compound & space group & case & functional & remark & result \\
\hline
ordered HgS$_{0.2}$Se$_{0.8}$ & R3m, no. 160 & - & PBEsol & - & G$_{VRH}$ 14.48 GPa; VRH Young's modulus 39.79 GPa; second-order elastic constant C$_{11}$ 77.49 GPa; second-order elastic constant C$_{12}$ 42.55 GPa; second-order elastic constant C$_{13}$ 37.88 GPa; second-order elastic constant C$_{33}$ 83.69 GPa \\
Ge11AsSi4 & Cm & middle pair & r2SCAN & doubtful: it includes the strain energy of another functional's geometry & E(pair) − E(isolated defects) 0.037 eV \\